Be2GaSi2N5 (P21) by r²SCAN -> elastic shear modulus 163 GPa, Young modulus 393 GPa
GaZnCuSrS4 (P3_1, no. 144) by r²SCAN -> cell volume per atom 21.3 Å³ per atom
Bi2Ca6S3 (C2/m, no. 12) by r2SCAN+rVV10 -> cell volume per atom 30.0 Å³ per atom
Li2NbPN4 (Pc), C on N's site by the study of a defect (r2SCAN, along one configuration coordinate) -> room-temperature linewidth of the acceptor emission band 0.55 eV, Huang–Rhys parameter S of the defect center 7.6
NpB2 (P6/mmm) by r²SCAN -> bulk elastic modulus 160 GPa
WNi10Cu6Al (Pmm2) by r²SCAN -> crystal density 9.75 g/cm³, formation energy with respect to competing phases 62 meV per atom, E_coh per atom 4.58 eV atom⁻¹, DOS(EF) 0.67 per eV per atom
LiTlZn2S4 (I-42m) by the study of doping limits (r2SCAN+rVV10, against HSE06's band edges) -> p-type dopability limit above the valence band edge 0.93 eV, depth of the n-type pinning level below the bottom of the conduction band 0.77 eV, lesser of the p-type doping limit above EV and the n-type doping limit below EC 0.77 eV
Ir2LaB2 (Fddd, no. 70) by r²SCAN -> magnetization M 0.00 μB per atom
Sr2BiScO6 (P21/c) by r²SCAN -> formation energy -2.68 eV atom⁻¹
Pd9As8 (Fm-3m, no. 225), (111) surface by r2SCAN+rVV10 -> work function Φ 4.86 eV
Al4Zn4Mg3Cu5LiSe16 (P1, no. 1), (1-12) surface by r²SCAN -> surface energy per unit area 0.49 J/m²
Hf4C3N (Pm-3m, no. 221), (100) surface by r²SCAN (remark: on the HfC side of (100), N next to Hf, H to C and Hf) -> r²SCAN barrier height ΔE‡ for dissociating adsorbed NH3 0.85 eV, r2SCAN transition-state energy for NH3 dissociation -0.08 eV
ScNdSrGeO6 (Pc, no. 7), H at an interstitial site (H_i) by r²SCAN (remark: 4f moments left out) -> binding energy of a single interstitial H atom -2.90 eV, relaxation volume of one H interstitial 3.9 Å3, ΔM_tot of the cell on adding one H atom 1 μB
SrRh (Pnma) by r²SCAN -> crystal density 5.77 g/cm³, formation energy with respect to competing phases 2 meV per atom, E_coh per atom 3.86 eV atom⁻¹, DOS(EF) 0.46 per eV per atom
GaIr2Ta2As (I-42d, no. 122) by r²SCAN -> bulk elastic modulus 209 GPa
Nb3Ba5O13 (P-3, no. 147) by r²SCAN -> calculated direct band gap 2.72 eV